C16H12CuN4O4 (space group C2/c) | r²SCAN+rVV10 | bulk-to-shear modulus ratio: 1.60 | longitudinal wave velocity: 3.43 km/s | shear-wave speed cs: 2.00 km/s | average elastic wave velocity vm: 2.22 km/s | characteristic Debye temperature Θ: 309 K | lower limit of lattice thermal conductivity: 0.90 W/mK
Nb5MoSb2 (space group P-4m2) | r2SCAN | elastic constant C11: 347 GPa | elastic constant C12: 111 GPa | elastic constant C13: 107 GPa | elastic constant C33: 371 GPa | elastic constant C44: 84.2 GPa | elastic constant C66: 83.0 GPa